At the G0W0@r2SCAN level, ScAl3N4 in Pm shows a G0W0 onset of fast impact ionisation for electrons of 7.8 eV, a G0W0 onset of fast hole-initiated impact ionisation of 13.0 eV, a one-shot GW lifetime of electrons 15 eV above the bottom of the conduction band of 0.86 fs and a calculated G0W0 band gap used for the impact ionization rates of 5.36 eV.
According to G0W0@r2SCAN, SrGa2B2O7 in Cmcm has a G0W0 onset of fast impact ionisation for electrons of 13.6 eV, a one-shot GW lifetime of electrons 15 eV above the bottom of the conduction band of 3.97 fs and a calculated G0W0 band gap used for the impact ionization rates of 7.13 eV.
According to G0W0@r2SCAN, PbZrO4 in Cmmm has a G0W0 onset of fast impact ionisation for electrons of 8.7 eV, a one-shot GW lifetime of electrons 15 eV above the bottom of the conduction band of 1.66 fs and a calculated G0W0 band gap used for the impact ionization rates of 2.63 eV.
According to G0W0@r2SCAN, CaHf(BO3)2 in R-3 has a G0W0 onset of fast impact ionisation for electrons of 10.7 eV, a G0W0 onset of fast hole-initiated impact ionisation of 17.7 eV, a one-shot GW lifetime of electrons 15 eV above the bottom of the conduction band of 2.16 fs and a calculated G0W0 band gap used for the impact ionization rates of 8.28 eV.